a-SiO2 (4.1 OH/nm²), band of the umbrella of CH3 bonded to C (mixed with the wag of CH2 bonded to C and N; 2 modes per cell) at the reacting site before the step (O)2Hf(NEtMe)2* + H2O → (O)2Hf(NEtMe)(OH)* + HNEtMe (earlier: Hf(NEtMe)4 binds at O-H and loses NEtMe as HNEtMe, then the grafted group loses NEtMe as HNEtMe to another O-H), lateral cell size 1.5 nm²; PBEsol (remark: not checked against measurements; one small patch, and a learned potential made the glass); infrared intensity (per cell, field normal to the surface) 5.7 km/mol